First-principles data

[r2SCAN+rVV10 with HSE06 band edges] Pt₃Sn(111) on diamond-structured C(001): electron barrier = 4.53 eV
[HSE06 + SOC] InP/In₀.₆₂₅Al₀.₃₇₅As₀.₆₂₅P₀.₃₇₅ heterostructure on a (110) InP substrate: electron barrier from the first layer into the second = 0.186 eV, hole barrier from the first layer into the second = -0.124 eV, calculated first layer's gap = 1.384 eV, calculated second layer's gap = 1.446 eV
[r2SCAN+rVV10 with HSE06 band edges] RuIn₃(101) [P4₂/mnm]/ZnSe(110) [F4̄3m]: valence offset (film less substrate) = 0.69 eV, conduction offset (film less substrate) = -1.10 eV
[r2SCAN+rVV10] SiC(110) [F4̄3m]/La₂Zr₂O₇(110) [Fd3̄m]: work of separation = 1.37 J/m², shortest distance across = 1.67 Å, interface dipole = 1.50 eV
[r2SCAN+rVV10] ZnSnAs₂(100) [I4̄2d]/CdSnP₂(100) [I4̄2d], coincidence cell 2: work of separation = 1.70 J/m², shortest distance across = 2.39 Å, interface dipole = 0.01 eV
[r2SCAN with HSE06 band edges] amorphous HfSiO₄ covered by crystalline TiWC₂, with 7 interfacial O atoms per nm² (remark: a learned potential made the glass; doubtful): hole barrier = 4.351 eV
[r2SCAN+rVV10] YOF(0001) [R3̄m]/GeTe(111) [Fm3̄m]: work of separation = 0.21 J/m², shortest distance across = 2.80 Å, interface dipole = -0.09 eV
[r2SCAN+rVV10] Pt(111) on HfO2(110) (polar orthorhombic hafnia structure): spacing = 2.12 Å
[r2SCAN meta-GGA] amorphous ZrO₂ covered by Pb₃W (remark: a learned potential made the glass; this method failed a lab check: effective work function on HfO₂): effective work function = 4.129 eV
[r2SCAN+rVV10] Pbca ZnSb(010) on Fd-3m ZnGa2O4(110): work of separation = 0.92 J/m², shortest distance across = 1.93 Å, interface dipole = -0.05 eV
[r2SCAN+rVV10] Al₃Sc(111) on MgF₂(110) (remark: this method failed a lab check: a work of adhesion's change between two substrates): work of separation = 0.52 J/m², work of adhesion (at most twice the metal's surface energy) = 0.52 J/m², contact angle = 131 degrees
[r2SCAN+rVV10] Mo₃Ga(110) [Pm3̄n]/Te(101̄0) [P3₁21]: shortest distance across = 2.73 Å, interface dipole = -0.83 eV
[r2SCAN with HSE06 band edges] Ni5Ga3 on AlN(10-10) (remark: this method failed its lab check): electron barrier = 2.63 eV, hole barrier = 2.97 eV
[r2SCAN+rVV10 with HSE06 band edges] P-62m TaN(10-11) on P42/nmc ZrO2(100) (remark: this method failed a lab check: a barrier's change between two metals on one substrate): electron barrier = 1.34 eV, hole barrier = 4.35 eV
[r2SCAN+rVV10] Nb₃Au(100) [Pm3̄n]/Ba₄As₂O(001) [I4/mmm]: shortest distance across = 2.86 Å, interface dipole = 2.38 eV
[HSE06 hybrid DFT] substitutional Be on Ge or Si sites at the Si₀.₇₅Ge₀.₂₅/Si(001) interface, 1.69 × 10¹⁴ atoms per square centimeter (remark: the alloy is an ordered stand-in): energy relative to the main interface site (in place of Si, in the interior of Si) = 0.31 eV, energy relative to the main interface site (in place of Si, in the first atomic layer of Si0.75Ge0.25) = 0.08 eV, energy relative to the main interface site (in place of Si, in the second atomic layer of Si0.75Ge0.25) = 0.00 eV, energy relative to the main interface site (in place of Si, in the interior of Si0.75Ge0.25) = -0.05 eV